A surface O atom (bonded to 4 Mg, and to Al of the adsorbate; 0.3 Å above the adsorbate-free surface's top heavy atom) beside intact adsorbed AlMe2Cl on bare, unpassivated (100) MgO (coverage 0.71 per nm²) was studied in r²SCAN ΔSCF on r²SCAN+rVV10 geometries (remark: its lab check passed, but had no case like this), where its BE(O 1s) relative to E_vac of the surface prior to adsorption (single-line experimental calibration) equals 534.92 eV, its binding energy offset of the oxygen 1s photoemission peak from the substrate's own peak equals 1.05 eV, its initial-state part of BE(O 1s) − BE(substrate O 1s) equals 1.19 eV and its screening component of the substrate-referenced oxygen 1s binding-energy shift equals -0.14 eV.